Hf5VRu4(110) slab (P4/mmm), 9.1 Å film by r²SCAN (remark: doubtful) -> average nearest-neighbor distance 2.716 angstrom, vertical distance between the film's topmost and bottommost nuclei 6.951 angstrom, closest atom–atom distance 2.654 angstrom
Ti3AgTe6(10-10) slab (R-3), 7.6 Å film by PBEsol -> average nearest-neighbor distance 2.632 angstrom, vertical distance between the film's topmost and bottommost nuclei 6.862 angstrom, closest atom–atom distance 2.561 angstrom